Computed values

chalcopyrite MgSiAs2 (I-42d), (110) surface, 4.2 Å film by SevenNet-l3i5+D3(BJ) (machine-learned potential) -> surface energy 0.76 J/m2
Sn4S5Se3 (P3m1), nanosheet, 2L by HSE06@PBE (remark: doubtful) -> ionization energy 6.49 eV
SnSeTe (P3m1), sheet, 2 layers by PBE+D3(BJ) -> mean distance to the nearest neighbour 2.827 Å, height between the outermost atoms 9.581 Å, mean spacing of the layers 6.175 Å
MgO (Fm-3m), (110) surface, 11.9 Å film by HSE06@PBE -> calculated smallest direct gap 3.716 eV; vs experimental value: bulk MgO (Fm-3m): band gap = 7.8 eV (direct)